Computed values

- orthorhombic Au3Zn5 (#65): r2SCAN optical absorption per unit volume of a small spherical particle in water between 400 and 700 nm 13 μm²/μm³, optical absorption per unit volume of a small spherical particle in water between 700 and 1350 nm 1.9 μm²/μm³